Computed values

| compound | symmetry | system | functional | remark | result |
|---|---|---|---|---|---|
| ordered Zr₀.₅Ti₀.₅N | P4mm | C_N center (site 1 of 8), 6.25% C substitution | BLYP | - | density of electronic states g(E) within roughly 0.4 eV on either side of the Fermi level 0.411 states/eV per atom |
| HfZr₅NbN₇ | R3m | - | N12 | - | density of electronic states g(E) within roughly 0.4 eV on either side of the Fermi level 0.347 states/eV per atom |
| Ba3Sr4 | I4/mmm | K substituting for Sr (next to 6 Ba and 8 Sr), 1 in 20 | HSE06 | - | density of electronic states g(E) within roughly 0.4 eV on either side of the Fermi level 1.200 states/eV per atom |
| Pt₃In₂ | P6₃/mmc | Ga_In center (site 2 of 3), on 1 of 16 sublattice sites | r²SCAN+SOC | - | density of electronic states g(E) within roughly 0.4 eV on either side of the Fermi level 0.239 states/eV per atom |
| MgZr₃C₂ | P6₃/mmc | Cᵢ× center, 36-atom simulation cell | LDA | - | density of electronic states g(E) within roughly 0.4 eV on either side of the Fermi level 0.525 states/eV per atom |
| BaAg3Sb2 | P-1 | neutral N interstitial, 24-atom cell | BEEF-vdW | - | density of electronic states g(E) within roughly 0.4 eV on either side of the Fermi level 0.242 states/eV per atom |
| Y₈PSe₄S₃ | R3̄m | V_S× center, 32-atom simulation cell | PBEsol | - | density of electronic states g(E) within roughly 0.4 eV on either side of the Fermi level 0.417 states/eV per atom |
| La₃SnO₂ | I4/mmm | N_O center, on 1 of 10 sublattice sites | PBEsol | - | density of electronic states g(E) within roughly 0.4 eV on either side of the Fermi level 0.373 states/eV per atom |
| Mg₂LaPd | Cmcm | Al_Mg center, on 1 of 12 sublattice sites | HSE06 | - | density of electronic states g(E) within roughly 0.4 eV on either side of the Fermi level 0.442 states/eV per atom |
| 1T-VS₂ | - | Al_V center, 25% Al substitution | BEEF-vdW | doubtful: it relaxed to a cell whose proportions differ from the given one's by over 8% | density of electronic states g(E) within roughly 0.4 eV on either side of the Fermi level 0.559 states/eV per atom; spin polarisation in the vicinity of the Fermi level 58.17 %; net spin magnetisation per cell 2.053 μ_B; maximum local spin moment 0.809 μ_B |
| Pd₉Sn₂Bi | P4/mmm | Al_Sn center, on 1 of 4 sublattice sites | BEEF-vdW | doubtful: the average over energy may be far from the value at the Fermi level itself, and can even change the other way | density of electronic states g(E) within roughly 0.4 eV on either side of the Fermi level 0.325 states/eV per atom |
| YPd₉In₂ | P4/mmm | - | vdW-DF2 | - | density of electronic states g(E) within roughly 0.4 eV on either side of the Fermi level 0.679 states/eV per atom |